Computed values

PBEsol gives the Oᵢ–v(Lu) center in intermetallic Al₃Lu [Pm-3m] (remark: not checked against measurements) an E_f − E_f,min for O sites, Al-rich limit bounded by zero native defect formation energy of 0.00 eV, an E_f − E_f,min for O sites, Lu-rich limit bounded by zero native defect formation energy of 2.68 eV and a ΔEf relative to the most stable O site (midpoint chemical potentials) of 1.29 eV.
RPBE predicts that interstitial O next to a vacancy of Al in Al5Mo [R-3c] (vacancy on the 18e Al site) (remark: not checked against measurements) has an E_f − E_f,min for O sites, Al-rich limit bounded by zero native defect formation energy of 0.68 eV, an E_f − E_f,min for O sites, Mo-rich limit bounded by zero native defect formation energy of 0.18 eV and a ΔEf relative to the most stable O site (midpoint chemical potentials) of 0.43 eV.
PBEsol predicts that the Oᵢ–v(Al) center in intermetallic Al₂Ca [Fd-3m] (remark: not checked against measurements) has an E_f − E_f,min for O sites, Al-rich limit bounded by zero native defect formation energy of 1.50 eV, an E_f − E_f,min for O sites, Ca-rich limit bounded by zero native defect formation energy of 0.50 eV and a ΔEf relative to the most stable O site (midpoint chemical potentials) of 1.00 eV.
RPBE gives interstitial O next to a vacancy of Al in Al3Li [Pm-3m] (remark: not checked against measurements; may not be converged with the cell's size) an E_f − E_f,min for O sites, Al-rich limit bounded by zero native defect formation energy of 0.84 eV, an E_f − E_f,min for O sites, Li-rich limit bounded by zero native defect formation energy of 0.72 eV and a ΔEf relative to the most stable O site (midpoint chemical potentials) of 0.78 eV.
PBEsol predicts that the Oᵢ–v(Hf) center in intermetallic Al₃Hf [I4/mmm] (D022 structure) (remark: not checked against measurements) has an E_f − E_f,min for O sites, Al-rich limit bounded by zero native defect formation energy of 0.00 eV, an E_f − E_f,min for O sites, Hf-rich limit bounded by zero native defect formation energy of 1.64 eV and a ΔEf relative to the most stable O site (midpoint chemical potentials) of 0.53 eV.